First-principles data

| Crystal | Case | Theory | Remark | Result |
|---|---|---|---|---|
| GeO<sub>2</sub>/Ge(110) stack | Ge atom (bonded to 4 O at 1.73 to 1.75 Å; 1.2 Å into the amorphous GeO2 from the interface) in a stack | PBEsol ΔSCF on HSE06 geometries | atoms' shifts narrowly missed their lab check; one small model of the interface; includes this model's interface dipole | germanium 2p binding energy minus its average over the interior of the Ge layer 1.58 eV; initial-state Ge 2p core-level shift with respect to the average line position in the Ge interior 0.08 eV; final-state screening component of the Ge 2p XPS shift from the mean line in the bulk-like region of the Ge 1.50 eV |
| SiO<sub>2</sub>/Ge(001) stack | Ge atom (bonded to 4 Ge at 2.44 to 2.47 Å; 8.0 Å into the Ge from the interface) in a stack | HSE06 ΔSCF | atoms' shifts narrowly missed their lab check; one small model of the interface | germanium 2p binding energy minus its average over the interior of the Ge layer 0.00 eV |